Calculated properties

Compound  Method  Remark  Volumetric mass density [g/cm^3]  E-modulus [GPa]  Mean cation coordination number  Bond length averaged over all bonds [angstrom]  Energy of formation ΔEf [eV atom⁻¹]
glassy Hf20.1Si9.9Y4.1O66  r2SCAN+rVV10  a learned potential made the glass  6.878  117  5.69  2.037  -3.51